DFT results

Within a collision-limit estimate on PBE0-D3(BJ), the gas-phase reaction Ta(SiH3)F4 → TaF4 + SiH3 (remark: not checked against measurements) is found to have a log10 of an upper bound on the high-pressure rate constant in s⁻¹ at 200 °C of -5.8, a log10 of an upper bound on the high-pressure rate constant in s⁻¹ at 300 °C of -1.6 and a log10 of an upper bound on the high-pressure rate constant in s⁻¹ at 400 °C of 1.3.

CH3C(CH2)OH adsorbed on Si-terminated MnP-type RhSi(011) (axes b < a < c) was studied in rev-vdW-DF2 (remark: this method missed its lab check on binding energies), where its harmonic-oscillator adsorption free energy at 10 Pa, 200 °C equals 0.15 eV, its harmonic-oscillator adsorption free energy at 10 Pa, 300 °C equals 0.41 eV and its harmonic-oscillator adsorption free energy at 10 Pa, 400 °C equals 0.67 eV.

Within PBEsol ΔSCF on r2SCAN+rVV10 geometries, a Hf atom (in Cl3Hf; bonded to 3 Cl, and to 3 O of the surface) of the adsorbed product of the step O-H* + HfCl4 → O-HfCl3* + HCl on hydroxylated monoclinic ZrO2(-111), with 4.5 bridging OH per nm² (coverage 0.75 per nm²) (remark: not checked against measurements; the product may have lower forms; less sure for a transition metal in a compound) is found to have a Hf 4f7/2 core-level shift with respect to Hf bound to 4 Cl atoms in gaseous HfCl₄ of -2.91 eV.

Within B2GP-PLYP-D3(BJ)//ωB97X-D3(BJ), the gas-phase dissociation Se(NEtMe)(OH) → Se(OH) + NEtMe (remark: not checked against measurements) is found to have a bond strength (BDE, 0 K) of 2.23 eV.

Ru(0001) with In in a quarter of its top layer was studied in DFT (PBEsol) (remark: the added element's arrangement is assumed), where its vacuum work function equals 4.7 eV.

An In atom (bonded to 6 O; 3.84 Å from the defect) at interstitial H (charge +1; as a hydroxyl; nearest metals In at 2.9 Å, In at 2.9 Å, In at 2.9 Å, In at 3.1 Å and In at 3.1 Å) in amorphous In2O3 was studied in r2SCAN meta-GGA (remark: such values missed their lab check, which had only other elements; a learned potential made the glass), where its ¹¹⁵In quadrupole coupling C_Q (eQV_zz/h) equals 208 MHz and its quadrupolar asymmetry parameter ηQ equals 0.70.

the gas-phase dissociative ionization e⁻ + SiMe2 → SiMe + CH3⁺ + 2 e⁻ was studied in B2GP-PLYP-D3(BJ)//ωB97X-D3(BJ) (remark: not checked against measurements), where its thermodynamic energy threshold E_thr at 0 K equals 12.84 eV.

An interstitial Li atom complexed with an interstitial O atom in silicon (Cs-symmetric defect, net charge +1) was studied in r2SCAN meta-GGA, where its average O–Si bond length (2 bonds of the defect O, 64-site supercell, single k-point) equals 1.643 angstrom, its defect bond length d_Li-O from a single-k-point calculation in the 64-site supercell equals 1.856 angstrom and its total spin magnetic moment equals 0 Bohr magnetons.

Within HSE06 (relaxed in HSE06), interstitial O in amorphous InGaZnO4 of low density (4.75 g/cm³) (at a site where it rests at charge 0 as a peroxide ion, with O bonded to Ga at 1.89 Å, In at 2.15 Å, and O bonded to Zn at 2.05 Å, In at 2.22 Å, Fermi level at the conduction band minimum, against ½O2) (remark: a learned potential made the glass; not checked against measurements, and a related check on crystals missed; one site in one model; includes a lasting rearrangement of the glass) is found to have a formation energy at charge 0 of 1.03 eV and a formation energy at charge -2 of -1.54 eV.

Within r2SCAN+rVV10, the tetragonal (P42/nmc) phase of HfO₂ doped with Mn on 9.38% of cation sites, with 4.69% of the O sites vacant for charge compensation (zero pressure, one Hf₂₉Mn₃O₆₁ SQS) (remark: the tetragonal cell is distorted, and is tetragonal only on average) is found to have a mean net Bader charge of Mn of 1.53 e, a mean net Bader charge of Hf of 2.73 e and a mean net Bader charge of O of -1.37 e.

the surface reaction Al(N(CH₃)₂)F(ads) → Al(N(CH₃)₂)(ads) + F(ads) on RhAl(110) with Al/Rh termination was studied in rev-vdW-DF2 (remark: this method puts whole depositions too far uphill), where its energy of reaction with all species adsorbed separately equals 1.04 eV.

Within r2SCAN+rVV10, an isolated slab with 6 metal-atom layers built from bulk P42/nmc HfO₂ in the (001) orientation (both surfaces with 1 × (2 F in place of one O) per 25 Å² cell each, indexed to a 3.6 Å × 3.6 Å × 5.2 Å cell) (remark: not checked against measurements; the film left that phase as it relaxed, and what it became depends on the search; the k-mesh can miss a band edge) is found to have an ionisation potential averaged over the two faces of 8.27 eV, an electron affinity E_vac − EC (avg. of both sides) of 3.29 eV and a calculated VBM–CBM gap (counting any surface states) of 5.0 eV.

Within r2SCAN + Boltzmann transport with a constant mean free path, orthorhombic CaPtP (space group #26) (r²SCAN meta-GGA geometry, axes labelled b, c, a from longest to shortest) (remark: not checked against measurements; its Fermi surface is small, so slight doping could change this greatly; it has a gap, or nearly one, in some functional, so may be no metal) is found to have a transverse orbital magnetoresistance Δρ/ρ at Bλ = 100 T nm (averaged over three axes) of 2.6 %, a transverse orbital magnetoresistance Δρ/ρ at Bλ = 1000 T nm (averaged over three axes) of 180 %, an orbital Δρ/ρ (B ∥ I, three-axis average, Bℓ = 100 T nm) of 0.034 % and an orbital Δρ/ρ (B ∥ I, three-axis average, Bℓ = 1000 T nm) of 0.48 %.

Within scalar-relativistic PBE0, an isolated neutral As–Se atom pair (lowest potential curve found, separated-atom asymptote set to zero) (remark: not checked against measurements) is found to have an energy relative to the separated atoms at R = 2 Å of -3.140 eV.

Within HISS, a substitutional Sn impurity at the Al site in aluminum nitride (spin-polarized, total moment 0 μB at charge state +1 and 1 μB at charge state 0) (remark: one charge is never the lowest (negative U); this method missed its lab check) is found to have an E(+1/0) - E_VBM of 5.37 eV and an E_CBM - E(+1/0) of 1.25 eV.

hexagonal ZnO (P63mc) with Br substituting for 6.25% of the O atoms (2.6×10²¹ cm⁻³) (periodically repeated neutral dopants, lattice constants fixed at the undoped r2SCAN values, no SOC) was studied in HSE06 on r2SCAN geometries (remark: this method missed its lab check; the Fermi level is uncertain), where its Fermi level relative to the valence band maximum equals 4.025 eV and its increase in the optical absorption threshold energy equals 1.750 eV.